| formula | symmetry | functional | result |
|---|---|---|---|
| (10-14) Sn2PSe surface | R-3m, #166 | r2SCAN | work function Φ 4.48 eV |
| (100) phospham surface | P2_12_12_1, #19 | r²SCAN+rVV10 | surface energy γ 1.36 J/m^2 |
| (111) thionyl fluoride surface | Pmn2_1, #31 | r²SCAN+rVV10 | surface energy γ 0.18 J/m^2 |
| ScBiS2 | C2/c, #15 | r²SCAN+rVV10 | magnetization M 0.00 Bohr magnetons per atom |